Calculated properties

We ran PET-OMAD-S (machine-learned potential) on Pb4Sn4Se2TeS5 (Immm) (remark: doubtful: the cell and its end members may not have kept one structure) and found that its mixing enthalpy with respect to Cmmm Pb2Sn2SeTe3 and Cmmm Pb2Sn2SeS3 is 19.78 meV atom⁻¹.